First-principles data

Within r2SCAN with HSE06's shift, amorphous Ge36Te64 (remark: a learned potential made the glass; this method failed a lab check: Tauc gap, between like materials) is found to have a calculated Tauc gap energy E_T of 0.429 eV.